Simulation summary

At the r²SCAN+D3(BJ) level, the point defect S_Br (11-fold site) in bromide of Millon's base (Hg₂NBr) (substituted fraction x = 1/8) shows a net spin moment of the cell of 1 μB and a largest spin moment on one atom of 0.786 μB.
According to r²SCAN+D3(BJ), the neutral point defect V_Be in BeCd₃S₂Te₂ in R3m (32-atom supercell) (remark: doubtful: the run may have ended in a false, metastable or unconverged electronic or spin state) has a net spin moment of the cell of 0.222 μB and a largest spin moment on one atom of 0.049 μB.
At the HSE06 level, the neutral point defect V_As (4-fold site) in Al₃B₃P₄As₂ in P3m1 (48-atom supercell) shows a net spin moment of the cell of 1 μB and a largest spin moment on one atom of 0.338 μB.
At the PBEsol level, Rb substituting for Cs (18-fold site) in Cs6Fe2O5 in Cm (1 in 12) shows a net spin moment of the cell of 0.000 μB and a largest spin moment on one atom of 2.954 μB.
According to mBEEF, the neutral point defect V_B (site 1 of 2) in Ca₄PrB₃O₁₀ in Cm (36-atom supercell) has a net spin moment of the cell of 3 μB and a largest spin moment on one atom of 1.651 μB.
At the PBEsol+D3(BJ) level, the point defect Sb_Ge in Cs₂GeP₂ in Ibam (substituted fraction x = 1/6) shows a net spin moment of the cell of 1 μB and a largest spin moment on one atom of 0.077 μB.
At the PBEsol level, a neutral N vacancy (site 2 of 2) in In3NP2 in P3m1 (36-atom cell) shows a net spin moment of the cell of 0.902 μB and a largest spin moment on one atom of 0.044 μB.
At the r²SCAN level, the point defect C_N in GaAl₃N₄ in I4̄2m (substituted fraction x = 1/20) shows a net spin moment of the cell of 1 μB and a largest spin moment on one atom of 0.437 μB.
According to PBE0, the point defect Gd_Hf in cotunnite HfO₂ (dopant: Gd, 12.5%) (remark: doubtful) has a net spin moment of the cell of 6.5 μB and a largest spin moment on one atom of 6.837 μB.
According to LAK, the neutral point defect V_N in RbC₂N₂I₃ in Pmmn (32-atom supercell) has a net spin moment of the cell of 1 μB.
According to HLE17, the point defect Br_P in wurtzite BP (dopant: Br, 4.17%) has a net spin moment of the cell of 0.000 μB and a largest spin moment on one atom of 0.000 μB.
At the PBEsol level, a neutral Sr vacancy (site 2 of 2) in Sr4AuN2I in R-3m (32-atom cell) shows a net spin moment of the cell of 2 μB and a largest spin moment on one atom of 0.528 μB.
According to r²SCAN+D3(BJ), a vanadium-on-Sn substitution in chalcopyrite ZnSnSb₂ (substituted fraction x = 1/8) (remark: doubtful: the moment doesn't fit the electron count, so bands are partly filled on this k-mesh) has a net spin moment of the cell of 1.75 μB and a largest spin moment on one atom of 2.143 μB.
At the r²SCAN+rVV10 level, the point defect Sn_V in mcbirneyite (Cu₃V₂O₈) (substituted fraction x = 1/4) shows a net spin moment of the cell of 5 μB and a largest spin moment on one atom of 0.696 μB.
According to AM05, a neutral In vacancy (site 1 of 8) in In8P7Sb in R3m (48-atom cell) (remark: doubtful: the moment doesn't fit the electron count, so bands are partly filled on this k-mesh) has a net spin moment of the cell of 2.068 μB and a largest spin moment on one atom of 0.247 μB.
At the r²SCAN+D3(BJ)-ATM level, the neutral point defect V_As (site 1 of 5) in B₆As₅Sb in Pm (48-atom supercell) shows a net spin moment of the cell of 1 μB and a largest spin moment on one atom of 0.300 μB.
At the PBEsol level, the neutral point defect V_Sn (site 2 of 2) in Zn₃Al₂Sn₃N₈ in P4̄ (32-atom supercell) (remark: doubtful: the moment doesn't fit the electron count, so bands are partly filled on this k-mesh) shows a net spin moment of the cell of 0.867 μB and a largest spin moment on one atom of 0.139 μB.
According to r²SCAN, the point defect Re_Ga in β-GaS (substituted fraction x = 1/16) (remark: doubtful: the moment doesn't fit the electron count, so bands are partly filled on this k-mesh) has a net spin moment of the cell of 1.125 μB and a largest spin moment on one atom of 0.817 μB.
According to r²SCAN, a neutral N interstitial in Mo2Rh5Co in Amm2 (32-atom cell) (remark: doubtful) has a net spin moment of the cell of 6.271 μB.
According to PBEsol, the point defect Bi_S (next to 1 Li) in Li₂ThTl₂S₄ in C2/m (substituted fraction x = 1/16) (remark: doubtful: the moment doesn't fit the electron count, so bands are partly filled on this k-mesh) has a net spin moment of the cell of 0.560 μB and a largest spin moment on one atom of 0.153 μB.
According to r²SCAN, a neutral Nb interstitial in InNbO4 in Pnc2 (24-atom cell) has a net spin moment of the cell of 1 μB and a largest spin moment on one atom of 0.302 μB.
According to PBEsol, As substituting for Si in Gd2SiO5 in P21/c (1 in 4) has a net spin moment of the cell of 55 μB and a largest spin moment on one atom of 6.881 μB.
According to r²SCAN, the point defect W_In in thortveitite-type In₂Ge₂O₇ in C2/m (substituted fraction x = 1/6) has a net spin moment of the cell of 2.926 μB.
According to r²SCAN+rVV10, the point defect Ta_Sn in SnSb₂Te₄ in R3̄m (substituted fraction x = 1/4) has a net spin moment of the cell of 3 μB and a largest spin moment on one atom of 1.713 μB.
According to HSE06, the point defect P_Te (next to 3 Mn and 1 Pd) in MnPdTe₂ in R3m (substituted fraction x = 1/14) has a net spin moment of the cell of 24.11 μB and a largest spin moment on one atom of 4.264 μB.
At the r²SCAN+rVV10 level, the point defect Te_As in cobaltite (CoAsS) (substituted fraction x = 1/8) shows a net spin moment of the cell of 1 μB and a largest spin moment on one atom of 0.251 μB.
At the r²SCAN level, Br substituting for O (site 1 of 4) in Sr4Ti3O10 in I4/mmm (10% Br) shows a net spin moment of the cell of 1 μB and a largest spin moment on one atom of 0.695 μB.
At the PBEsol level, the neutral point defect V_Rb (site 1 of 2) in Rb₄Zn₂PbSn in Amm2 (32-atom supercell) (remark: doubtful: the moment doesn't fit the electron count, so bands are partly filled on this k-mesh) shows a net spin moment of the cell of 0.736 μB and a largest spin moment on one atom of 0.055 μB.
At the mBEEF level, a neutral Mo-on-Te antisite (site 2 of 4) in MoTe2 in P-6m2 (48-atom cell) (remark: doubtful) shows a net spin moment of the cell of 0.125 μB and a largest spin moment on one atom of 0.070 μB.
According to PBEsol, a neutral Mg vacancy (site 2 of 3) in Mg3Cd2HgS6 in Cm (36-atom cell) (remark: doubtful: the moment doesn't fit the electron count, so bands are partly filled on this k-mesh) has a net spin moment of the cell of 1.723 μB and a largest spin moment on one atom of 0.213 μB.
At the PBEsol level, the point defect Mo_Ta (site 2 of 3) in Ta₃MnGa₂C₂ in P3m1 (substituted fraction x = 1/12) (remark: doubtful) shows a net spin moment of the cell of 4.814 μB.
At the r²SCAN level, the neutral point defect V_O (site 3 of 3) in hexagonal LiMnBO₃ (36-atom supercell) (remark: not the ground state) shows a net spin moment of the cell of 30 μB and a largest spin moment on one atom of 4.362 μB.